## 4H-SiC, F_C defect, 4H polytype, charge 0, spin 1/2, on the quasi-cubic site of C, about Cs symmetry, nucleus: C with 4 Si at 1.83 to 1.89 Å, 1.83 Å from the atom with the most spin, mean of 2 alike
HSE06 hybrid DFT results
A_iso(¹³C): 21.3 MHz
dipolar ¹³C hyperfine coupling constant T (A∥ = a_iso + 2T): 2.32 MHz
spin density integrated over the atom's Voronoi cell: 0.031 electrons
l = 0 projected spin population in the atom's PAW sphere: 0.003 electrons
p-projected spin magnetization within the atom's PAW sphere: 0.003 electrons